Simulation summary

Within r2SCAN on HSE06 geometries, Mn on Ti's site in rutile TiO2 [P42/mnm] (charge -2, spin 5/2, about D2h symmetry) is found to have a net spin on all the Mn atoms of 4.36 electrons, a net spin on all the O atoms of 0.21 electrons and a net spin on all the Ti atoms of 0.42 electrons.